First-principles data

compound, theory, remark, E_d on the upper terrace (hop mechanism) [eV], hopping activation energy along the base of the step [eV], "downhill hopping barrier across the step, from the upper edge [eV]", "ES barrier for descent by hopping, E_saddle(step) − E_saddle(terrace) [eV]", E_a for step descent by exchange (initial state at the upper step edge) [eV], Ehrlich–Schwoebel barrier for exchange (step-descent saddle energy minus terrace saddle energy) [eV]
single Cr adatom at a square-microfacet (A-type) step on the Pt(111) surface, r²SCAN+rVV10, this method missed its lab check on barriers; the slab's magnetism may be an artefact, 0.146, 0.579, 0.435, 0.341, 0.364, 0.270